Simulation summary

Formula; Space group; System; Theory; Result
Ni-Cd-Al compound Ni4Cd3Al; I4/mmm, no. 139; on the lattice of Pd4Cd3Al; HSE06; computed energy band gap 0.0 eV
cadmium magnesium zinc telluride (CdMg2ZnTe4); Pmm2, no. 25; -; AM05; average volume per atom 33 Å3/atom